Formula, System, Theory, Remark, Energy gain on capture of a free F atom (positive if bound) without change of the charge state +4 [eV], "Energy gain on capture of a free F atom (positive if bound), Fermi level at the a-InGaZnO4 valence band maximum [eV]", "E_b(F) at E_F = midgap of a-InGaZnO4 (vs. free F atom, E_b > 0 means bound) [eV]", "Binding energy E_b referenced to an isolated F atom, positive for a bound state, for the Fermi level at the conduction band minimum of amorphous InGaZnO4 [eV]"
C on O's site with added F near the interface of amorphous SiO2 on amorphous InGaZnO4 (model 2), 3.7 Å into the amorphous InGaZnO4 from interface 1, HISS, one site in one model; includes a wider rearrangement of the stack; an unsure charge correction; not checked against measurements, 4.56, 2.16, 3.94, 6.32